Simulation summary

With r2SCAN+rVV10, we obtain for the reaction O-Ta(NtBu)(NMe2)2* + H2O → O-Ta(NtBu)(NMe2)(OH)* + HNMe2 (co-reactant's ligand exchange; following O-H* + Ta(NtBu)(NMe2)3 → O-Ta(NtBu)(NMe2)2* + HNMe2; the grafted Ta is bonded to one O of the surface) on α-cristobalite SiO2(101) with 4.9 single silanols per nm² (1.63 nm² cell) a d(Ta–O) of the new bond in the product of 1.95 Å and a d(H–O) of the new bond in the product of 0.98 Å.